polar o-HfO2 with 12.5% of the cations replaced by Dy and 3.12% of the O sites left vacant as compensation, at zero stress, single quasirandom Hf28Dy4O62 supercell without domain walls, tensor axes: 1 long axis, 3 along P (P = 0 in fluorite)
functional: HSE06
remark: not checked against measurements
piezoelectric constant d33: -0.7 pm/V
piezoelectric constant d31: 0.0 pm/V
piezoelectric constant d32: -2.3 pm/V
piezoelectric constant d15: 1.8 pm/V
piezoelectric constant d24: 7.2 pm/V
piezoelectric constant d33,f of a clamped film (along c): -1.48 pm/V

reaction Ti(N(CH3)2)2(C2H4)Cl* → Ti(N(CH3)2)2Cl* + C2H4* on Al-terminated γ-TiAl(110)
functional: harmonic transition-state theory on optB88-vdW//rev-vdW-DF2
remark: the same calculation in rev-vdW-DF2 missed its lab check on barriers; the program warned about an electronic state
log10 of the forward rate constant in s⁻¹ (200 °C): 7.7
log10 of the forward rate constant in s⁻¹ (300 °C): 8.8
log10 of the forward rate constant in s⁻¹ (400 °C): 9.6
log10 of the backward rate constant in s⁻¹ (300 °C, per site at unit coverages): 8.3